According to TASK, RbLiCuAs [P21/m] (+1% biaxial strain in the (001) plane) (remark: doubtful) has a direction-averaged hole mass m<sub>h</sub> (harmonic mean) of 0.354 m₀.